Computed values

LiInC2 in R-3m
functional: DFT-r2SCAN
net magnetization: 0.00 Bohr magnetons per atom

lanthanum bismuth oxide (La3BiO6) in R-3, no. 148, (0001) face
functional: r2SCAN+rVV10
depth of the valence band maximum below the vacuum level in semilocal DFT: 3.72 eV
EA (semi-local DFT): 0.66 eV

GaCuCaBaO3S in P4/nmm, no. 129
functional: HSE06+D3
formation energy per atom: -2.20 eV per atom

filled skutterudite Fe4ThP12
functional: DFT-r2SCAN
rigidity modulus: 151 GPa
elastic modulus (E): 349 GPa

Pb2RaTeSe2 in P-3m1, no. 164
functional: r2SCAN+rVV10
theoretical electronic band gap: 1.19 eV

BaIrSb2 in Cmcm, (010) surface
functional: DFT-r2SCAN
γ_surf: 0.59 J/m2

Er-Pt compound ErPt in P63/mmc, no. 194
functional: DFT-PBEsol
formation energy per atom: -1.22 eV per atom
experiment: ErPt (phase not stated): formation enthalpy = -237 kJ/mol (298 K, high temperature calorimetry)

La-Ru compound La3Ru in Pnma, no. 62, (010) face
functional: DFT-r2SCAN
remark: on (010), C next to La, H to La and Ru
DFT-r2SCAN reaction barrier for CH4 dissociation starting from the free molecule and clean surface: 0.83 eV
DFT-r2SCAN reaction barrier for CH4 dissociation from the adsorbed molecular precursor: 0.93 eV
r2SCAN transition-state energy for CH4 dissociation: 0.83 eV
r2SCAN dissociative adsorption energy of CH4 (adjacent fragments): -0.55 eV

(10-11)-oriented Al2C3O9 surface in P63/m, no. 176
functional: r2SCAN+rVV10
depth of the valence band maximum below the vacuum level in semilocal DFT: 8.04 eV
EA (semi-local DFT): 2.11 eV

strontium beryllium zinc silicide (Sr3Be2ZnSi3) in Cmcm, no. 63, (011) face
functional: DFT-r2SCAN
γ_surf: 0.96 J/m2

rocksaline MoMgN2
functional: r2SCAN+rVV10
bulk modulus B: 269 GPa

(10-10)-oriented W2Ti3C4N surface in P63mc, no. 186
functional: RPBE
remark: on (10−10), nearest to W
DFT-RPBE N2 dissociation barrier starting from the gas-phase molecule: 0.04 eV

manganese carbide (Mn3C2) in R-3c, no. 167
functional: DFT-r2SCAN
rigidity modulus: 109 GPa
elastic modulus (E): 283 GPa

(0001)-oriented GeSbBr surface in P-3m1, no. 164
functional: r2SCAN+D4
γ_surf: 0.09 J/m2

thallium gallium titanium oxide (Tl9GaTi3O12) in P1, no. 1
functional: DFT-r2SCAN
crystallographic density Dx: 7.63 g/cm3
energy relative to the most stable decomposition products: 18 meV per atom
cohesive energy: 4.60 eV per atom

Cd3Al2Sn3As8 in P-42m
functional: r2SCAN+rVV10
rigidity modulus: 28 GPa
elastic modulus (E): 74 GPa

Ag4ZrSnS6 in P3
functional: DFT-r2SCAN
rigidity modulus: 19 GPa
elastic modulus (E): 52 GPa

Ru-In-Ga compound RuInGa2 in P42/mnm, no. 136
functional: r2SCAN+rVV10
net magnetization: 0.00 Bohr magnetons per atom

actinium copper silicide (Ac3Cu4Si4) in Immm, no. 71, (017) face
functional: DFT-r2SCAN
work function Φ: 3.40 eV

ordered Ga0.5Al1.5O3 in P21/c, no. 14
functional: DFT-HSE06
atomic volume: 9.6 A^3/atom

In2Si4O9 in P63/m, no. 176
functional: the study of doping limits (r2SCAN, against HSE06's band edges)
p-type Fermi-level pinning energy above the valence-band maximum: 1.56 eV
n-type doping limit below the CBM: 1.69 eV

CeB2 in P6/mmm, (11-22) surface
functional: DFT-r2SCAN
γ_surf: 1.86 J/m2

Bi7Cu8Au(P2Se6)8 in C2
functional: HSE06+D3
crystallographic density Dx: 5.65 g/cm3
energy relative to the most stable decomposition products: 12 meV per atom

mercury tin selenide (HgSnSe) in Cmme, no. 67
functional: r2SCAN+rVV10
atomic volume: 26.6 A^3/atom

Mo6Se7 in R3
functional: DFT-r2SCAN
formation energy per atom: -0.45 eV per atom

RhSiTe in P21/c, no. 14
functional: DFT-HSE06
theoretical minimum direct band gap: 1.24 eV

aluminum titanium niobium oxide (Al15Ti8NbO40) in Pm, no. 6, spin polarization neglected
functional: DFT-HSE06
theoretical electronic band gap: 1.38 eV

hafnium thallium lead boride (Hf5TlPbB8) in P3m1, no. 156
functional: DFT-r2SCAN
crystallographic density Dx: 11.98 g/cm3
cohesive energy: 6.58 eV per atom
electronic DOS g(EF): 0.193 per eV per atom

AlTi7N8 in Fm-3m
functional: DFT-r2SCAN
atomic volume: 9.3 A^3/atom

Ni6AsSe2 in P-62m, no. 189
functional: DFT-PBEsol
formation energy per atom: -0.14 eV per atom

(001)-oriented In4Cd4Pd4IrLi3 surface in P4/mmm, no. 123
functional: RPBE
remark: relaxed again to a volume 8% larger than its try's
ΔE_C (RPBE): 3.90 eV

Ba2Al2Si2O8Te in R-3, (10-17) surface
functional: DFT-r2SCAN
remark: perhaps lowered by a distortion
γ_surf: 0.75 J/m2